Computed values

| Compound | Symmetry | Case | Functional | Density of states within about 0.4 eV of the Fermi level [states/eV per atom] |
|---|---|---|---|---|
| Ir3Ru | Pm-3m, no. 221 | Cu replacing Ir, on 1 of 24 sublattice sites | PBEsol | 0.876 |
| FeAl6 | Cmcm | Sn substituting for Fe, 25% Sn | r2SCAN+rVV10 | 0.403 |